formula  space group  system  method  remark  highest optical phonon frequency at Γ [cm-1]
AlB2-type ScB2  P6/mmm  -  HSE12s  without LO-TO splitting  836
InAl₃Bi₄  Cm, monoclinic  -  GAM  without LO-TO splitting  259
Cu3As  Pm-3m  -  DFT (LDA)  without LO-TO splitting  365
HfNbMo₂  Pm, monoclinic  -  PET-OMat-S (machine-learned potential)  without LO-TO splitting  210
B₂PSb  P-4m2, tetragonal  -  DFT-r2SCAN  without LO-TO splitting  711
Ag₂NiO₂  R-3m, rhombohedral  -  DFT-r2SCAN  without LO-TO splitting  469
YBiO₄  C2/c, monoclinic  -  DFT-r2SCAN  without LO-TO splitting  641
ZnInAl  P4/nmm, tetragonal  -  PET-OMAD-S (machine-learned potential)  without LO-TO splitting  279
InAl₂NAs₂  P3m1, trigonal  -  vdW-DF3-opt2  without LO-TO splitting  664
Hg₃Zn₂Te₅  I-4m2, tetragonal  -2.4% uniaxial deformation along [001]  PET-OMAD-S+D3(BJ) (machine-learned potential)  without LO-TO splitting  188
CaGa₂SiN₄  I-42m, tetragonal  pressure: 3 GPa  r²SCAN+D3(BJ)  without LO-TO splitting  867
LaIr₃Cu₂  P6/mmm, hexagonal  -  DFT-PBEsol  without LO-TO splitting  293
Cu₃AlS₄  I-42m, tetragonal  +1.5% uniaxial deformation along [001]  PET-MAD-S 1.6 (machine-learned potential)  without LO-TO splitting  427
CaNaSCl  R3m  -  r²SCAN+rVV10  without LO-TO splitting  290
Ca₂Cu₄Te₃Se  Cm, monoclinic  pressure: 6 GPa  DFT-PBEsol  without LO-TO splitting  237
Ca₂LaC₂  R-3m, rhombohedral  same cell size and shape as Ca₂LaN₂  r²SCAN+D3(BJ)  without LO-TO splitting  429
CsRbBr2F2  I4mm  -  B3LYP+SOC  without LO-TO splitting  271
Ga₃Al₂As₅  Imm2, orthorhombic  -  DFT-r2SCAN  without LO-TO splitting  368
W₂IrRh  P4/mmm, tetragonal  -  DFT-PBEsol  without LO-TO splitting  193
Cd₃ZnSe₄  R3m, rhombohedral  pressure: 4 GPa  DFT-PBEsol  without LO-TO splitting  240
VFeBi  P6₃/mmc, hexagonal  -  HSE12  doubtful: the cell isn't fully relaxed; without LO-TO splitting  227
Sn2SiS3Se3  P3m1  -  HSE06+D3(BJ)  without LO-TO splitting  482
LiAlSe₂  P-4m2, tetragonal  -  PET-MAD-S 1.6 (machine-learned potential)  without LO-TO splitting  436
Cd2SnO4  Pbam  -2.4% biaxial strain in the (100) plane  DFT-r2SCAN  without LO-TO splitting  620